Calculated properties

non-SCC DFTB+LJ (tight binding) predicts that 3R-MoS<sub>2</sub> in R3m, rhombohedral has an electron effective mass m* of 0.90 m_e. In experiments on MoS2 (P63/mmc), the electron mass is 0.85 m_e (approximate, electron-doped surface layer, density of order 1e13 cm-2, ARPES).
DFT (LDA) gives As<sub>2</sub>BeGe<sub>2</sub>P<sub>2</sub>Zn in C2, monoclinic (remark: doubtful) an electron effective mass m* of 0.43 m_e.
SCAN predicts that GeSeSn<sub>2</sub>Te<sub>2</sub> in P3m1, trigonal has an electron effective mass m* of 0.33 m_e.
DFT-PBE predicts that BiO<sub>4</sub>Se<sub>2</sub>Y<sub>3</sub> in Amm2, orthorhombic has an electron effective mass m* of 0.92 m_e.
GLLB-SC predicts that a 2D sheet of PS<sub>3</sub>Sn in R-3, rhombohedral (1 layer) has an electron effective mass m* of 0.79 m_e.
PBE+D3(BJ) predicts that NaAgGa2Br8 in Amm2 has an electron effective mass m* of 0.50 m_e.
PBE+D3(BJ) predicts that CdMgO<sub>4</sub>Zn<sub>2</sub> in Cm, monoclinic has an electron effective mass m* of 0.17 m_e.
DFT-PBEsol predicts that Cu2ZnZrS4 in I-42m (remark: doubtful) has an electron effective mass m* of 0.71 m_e.
r2SCAN+rVV10 predicts that BiSbTe<sub>3</sub> in P2/m, monoclinic (remark: doubtful: the gap is so narrow that the bands may be inverted) has an electron effective mass m* of 0.08 m_e.
WC gives AlInO<sub>3</sub> in R3c, rhombohedral an electron effective mass m* of 0.29 m_e.
DFT-PBEsol gives Li4SrCaNb4O14 in Amm2 an electron effective mass m* of 0.55 m_e.
r2SCAN+rVV10 predicts that ordered In<sub>0.6</sub>Al<sub>0.4</sub>N in Cm, monoclinic has an electron effective mass m* of 0.15 m_e.